First-principles data

compound	symmetry	method	result
Ca2Au7Sn	P-4m2	r2SCAN meta-GGA	electrons per atom (filled shells, Au 5d) 9.8; band centre from the Fermi level (filled shells, Au 5d) -4.58 eV; electrons per atom (filled shells, Sn 5s) 1.7; band centre from the Fermi level (filled shells, Sn 5s) -7.33 eV; electrons per atom (filled shells, Sn 5p) 3.0; band centre from the Fermi level (filled shells, Sn 5p) -3.64 eV
IrF4	Cmce	r2SCAN+rVV10	electrons per atom (filled shells, Ir 5d) 6.5; band centre from the valence band top (filled shells, Ir 5d) -3.51 eV; electrons per atom (filled shells, F 2p) 5.5; band centre from the valence band top (filled shells, F 2p) -5.01 eV
Cu6AuZn	P-6m2	r2SCAN meta-GGA	electrons per atom (filled shells, Cu 3d) 9.8; band centre from the Fermi level (filled shells, Cu 3d) -2.92 eV; electrons per atom (filled shells, Au 5d) 9.7; band centre from the Fermi level (filled shells, Au 5d) -5.27 eV; electrons per atom (filled shells, Zn 3d) 10; band centre from the Fermi level (filled shells, Zn 3d) -7.58 eV
Cs2Rb3IrO6	C2/m	r2SCAN meta-GGA	electrons per atom (filled shells, Cs 5p) 5.9; band centre from the Fermi level (filled shells, Cs 5p) -8.39 eV; electrons per atom (filled shells, Rb 4p) 5.9; band centre from the Fermi level (filled shells, Rb 4p) -11.29 eV; electrons per atom (filled shells, Ir 5d) 5.9; band centre from the Fermi level (filled shells, Ir 5d) -5.49 eV